We ran DFT (LDA) on Sn2S3Se (space group No. 156) (+2% biaxial strain in (0001), no Poisson relaxation) and found that its calculated minimum vertical band gap is 0.875 eV.